According to r2SCAN+U, 9R-caesium nickel fluoride has a √⟨u²⟩ per Cartesian component for Cs at 0 K of 0.043 Å, a √⟨u²⟩ per Cartesian component for Ni at 0 K of 0.042 Å and a √⟨u²⟩ per Cartesian component for F at 0 K of 0.064 Å.

According to r2SCAN+U, FeScIrO6 in P-31c has a √⟨u²⟩ per Cartesian component for Fe at 0 K of 0.042 Å, a √⟨u²⟩ per Cartesian component for Sc at 0 K of 0.043 Å, a √⟨u²⟩ per Cartesian component for Ir at 0 K of 0.025 Å and a √⟨u²⟩ per Cartesian component for O at 0 K of 0.053 Å.

According to r2SCAN+rVV10, TlSrPS4 in Pnma, No. 62 has a √⟨u²⟩ per Cartesian component for Tl at 0 K of 0.048 Å, a √⟨u²⟩ per Cartesian component for Sr at 0 K of 0.049 Å, a √⟨u²⟩ per Cartesian component for P at 0 K of 0.049 Å and a √⟨u²⟩ per Cartesian component for S at 0 K of 0.060 Å.

According to DFT (r2SCAN), CuZn2AlSe4 in I-42m has a √⟨u²⟩ per Cartesian component for Cu at 0 K of 0.053 Å, a √⟨u²⟩ per Cartesian component for Zn at 0 K of 0.048 Å, a √⟨u²⟩ per Cartesian component for Al at 0 K of 0.052 Å and a √⟨u²⟩ per Cartesian component for Se at 0 K of 0.042 Å.

At the DFT (r2SCAN) level, MgZr2O5 in Cmcm, No. 63 shows a √⟨u²⟩ per Cartesian component for Mg at 0 K of 0.052 Å, a √⟨u²⟩ per Cartesian component for Zr at 0 K of 0.033 Å and a √⟨u²⟩ per Cartesian component for O at 0 K of 0.057 Å.

According to r2SCAN+U, BiNiB3O7 in Aem2, No. 39 has a √⟨u²⟩ per Cartesian component for Bi at 0 K of 0.030 Å, a √⟨u²⟩ per Cartesian component for Ni at 0 K of 0.037 Å, a √⟨u²⟩ per Cartesian component for B at 0 K of 0.049 Å and a √⟨u²⟩ per Cartesian component for O at 0 K of 0.049 Å.

At the DFT (r2SCAN) level, Sr2GeO4 in Fddd shows a √⟨u²⟩ per Cartesian component for Sr at 0 K of 0.041 Å, a √⟨u²⟩ per Cartesian component for Ge at 0 K of 0.037 Å and a √⟨u²⟩ per Cartesian component for O at 0 K of 0.061 Å.

At the DFT (r2SCAN) level, CuGaAlO4 in P4_122, No. 91 shows a √⟨u²⟩ per Cartesian component for Cu at 0 K of 0.039 Å, a √⟨u²⟩ per Cartesian component for Ga at 0 K of 0.035 Å, a √⟨u²⟩ per Cartesian component for Al at 0 K of 0.043 Å and a √⟨u²⟩ per Cartesian component for O at 0 K of 0.051 Å.